formula; symmetry; method; result
Li5Nd9Ti16O48; Pm, No. 6; r2SCAN; "clamped-ion dielectric permittivity ε(∞) 5.34; frequency of the lowest-lying optic mode at the zone centre 72 1/cm; ω_max(Γ) with LO–TO splitting 883 1/cm; average polar-mode frequency ⟨ω⟩ 169 1/cm"
hexagonal Na3Sb; P63/mmc; r2SCAN; clamped-ion dielectric permittivity ε(∞) 7.09
Na2Li(NO3)3; Cc, No. 9; r2SCAN; "clamped-ion dielectric permittivity ε(∞) 2.30; wavenumber of the softest optical phonon 54 1/cm; ω_max(Γ) with LO–TO splitting 1497 1/cm; polar coupling factor 1/ε(∞) − 1/ε(0) 0.283"
SnICl; Pnma, No. 62; r2SCAN; clamped-ion dielectric permittivity ε(∞) 6.61